At the r2SCAN+rVV10 level, CsK2InCl4 (P2/m) shows a NN K–Cl separation of 3.08 Å, a NN In–Cl separation of 3.25 Å and a NN Cs–Cl separation of 3.35 Å.
According to r2SCAN + spin-orbit coupling, Na2SrCl4 (Cmcm) has a r2SCAN gap with SOC of 5.69 eV.